Computed values

Formula; Functional; Remark; Hopping rate per path in the easiest direction at 25 °C [s⁻¹]; Hopping rate per path in the easiest direction at 100 °C [s⁻¹]; Hopping rate per path in the easiest direction at 250 °C [s⁻¹]; Hopping rate per path in the easiest direction at 400 °C [s⁻¹]
isolated Co_ad on Cu(100) (biaxial tension, ε = 3%); transition-state theory on PBEsol with r2SCAN+rVV10's prefactor; not checked against measurements; 0.038; 25; 41000; 2.4e+06